Compound, Space group, System, Functional, Electronic density of states near the Fermi level (within about 0.4 eV) [states/eV per atom]
ordered Sn0.6Si0.4, "Imm2, #44", -, N12, 0.091
PtPb3Bi, "P4_2/mnm, #136", "Sn replacing Bi, 1-in-8 replacement", HISS, 0.345